First-principles data

CaZn3Ga (I4mm)
functional: DFT (r2SCAN)
cell parameter a: 4.177 Å
lattice parameter c: 10.69 Å

Au2In2SnSb (P-4m2), point defect Ge_Sb, substitution level 1/4
functional: DFT (r2SCAN)
cell parameter a: 4.695 Å
lattice parameter c: 6.658 Å
average bond length at the dopant site (4 nearest neighbors): 2.834 Å
volume change per atom: -1.591 %

AlB2-type titanium diboride (P6/mmm), point defect F_B, substitution level 1/16
functional: DFT (r2SCAN)
cell parameter a: 3.057 Å
lattice parameter c: 3.266 Å
average bond length at the dopant site (3 nearest neighbors): 1.874 Å
volume change per atom: 3.715 %

CdMn2Br6, two-dimensional structure
functional: DFT (r2SCAN)
cell parameter a: 6.785 Å
thickness t measured between outermost atomic centres: 3.052 Å

BaYZn2Ge2 (P63/mmc), point defect Ag_Zn, substitution level 1/12
functional: DFT (r2SCAN)
cell parameter a: 4.279 Å
lattice parameter c: 17.96 Å
average bond length at the dopant site (3 nearest neighbors): 2.557 Å
volume change per atom: 0.438 %

U2Ir2Sn (P4/mbm)
functional: DFT (PBEsol)
cell parameter a: 7.578 Å
lattice parameter c: 3.491 Å

bismuth tantalate (BiTaO4) (P-1), point defect Pd_Ta (site 1 of 2), substitution level 1/4
functional: DFT (r2SCAN)
cell parameter a: 5.506 Å
cell length b: 7.634 Å
lattice parameter c: 7.722 Å
average bond length at the dopant site (6 nearest neighbors): 1.991 Å
volume change per atom: -2.778 %

Pd4In3Al (P4/mmm)
functional: DFT (r2SCAN)
cell parameter a: 3.138 Å
lattice parameter c: 13.51 Å